[PET-OMat-S (machine-learned potential)] TiMoSeTe3 [P3m1, No. 156], point defect Sb_Mo, site fraction 1/4 (remark: doubtful: it includes the strain energy of another functional's geometry): substitution energy = 2.7 eV
[r2SCAN meta-GGA] (110) LiSc2Pt surface [Fm-3m, No. 225], 6.9 Å slab: work function = 3.5 eV